Task: estimate the r²SCAN result for intermetallic Co<sub>3</sub>Ir<sub>2</sub> [#166].
Answer: absorption of a small sphere in water (400 to 700 nm) 11 μm²/μm³ and absorption of a small sphere in water (700 to 1350 nm) 2.8 μm²/μm³